First-principles data

Pd8NiPt3 in P1
functional: HSE
total magnetic moment per atom: 0.49 μB/atom

manganese cobalt oxide Mn2CoO6 in P-31m
functional: rVV10
total magnetic moment per atom: 0.56 μB/atom

strontium ruthenium nickel oxide SrRuNiO6 in P312
functional: TASK
total magnetic moment per atom: 0.22 μB/atom

Li3SbNi2O6(010) surface in C2/m, 4.5 Å thick film
functional: LDA+U
total magnetic moment per atom: 0.33 μB/atom